Calculated properties

| Compound | Space group | Method | Compression modulus [GPa] |
|---|---|---|---|
| Ca4AsCl5 | Cmmm | r²SCAN | 35 |
| GaSiO3 | P2_1 | r²SCAN | 23 |
| Nb3SeS3 | P6_3/m | r²SCAN | 85 |
| AlZnAsSe | R3m | r²SCAN | 70 |
| orthorhombic NiMo2B2 | - | r²SCAN | 316 |
| AlK2H4F | P4/mmm | r²SCAN | 24 |
| CrTa2B2 | P4/mbm | r²SCAN | 295 |
| BiRh3Mg2 | P-3m1 | r²SCAN | 140 |
| Sn4Fe2LiNaO12 | C2 | r²SCAN+U | 80 |
| PdCa3 | Pnma | r²SCAN | 29 |
| V2MnO5 | Cmcm | r²SCAN+U | 166 |
| Hf2PbC | P63/mmc | r²SCAN | 134 |
| Ti4Ni2C | Fd-3m | r²SCAN | 184 |
| IrOs3Er2 | P6_3/mmc | r²SCAN | 229 |
| CuGd3O6 | R-3 | r²SCAN+U | 133 |
| Zn2GeSiAs4 | I-4 | r²SCAN | 73 |
| GaPtHf | P-62c | r²SCAN | 179 |
| Chevrel-phase Mo6BaSe8 | - | r²SCAN | 55 |
| Mn7YO12 | Im-3 | r²SCAN+U | 204 |
| Mn2SiS4 olivine | - | r²SCAN | 61 |
| HfVI6 | P-31m | r²SCAN+U | 7 |
| VMg5O6 | C2/m | r²SCAN+U | 170 |
| Y2IrCu | P21/m | r²SCAN | 90 |
| Ti3MnSe6 | R-3 | r²SCAN | 51 |